{"formula": "a free-standing (011) film of 5 cation layers cut from non-polar orthorhombic (Pbcn) HfO2", "case": "indexed on a 4.9 × 5.7 × 5.2 Å cell, bare", "xc": "one-shot HSE06 on r2SCAN+rVV10 orbitals and geometries", "remark": "not checked against measurements", "E_rel of the parent crystal (reference: bulk monoclinic P21/c) [meV per cation]": 65.4}
{"formula": "free-standing ZrO2 slab (parent phase: non-polar orthorhombic Pbcn, orientation: (101), cation layers: 7)", "case": "pristine surface, indexed using lattice parameters 5.0, 5.6 and 5.2 Å", "xc": "HSE06 on r2SCAN+rVV10 geometries", "remark": "not checked against measurements", "E_rel of the parent crystal (reference: bulk monoclinic P21/c) [meV per cation]": 112.1}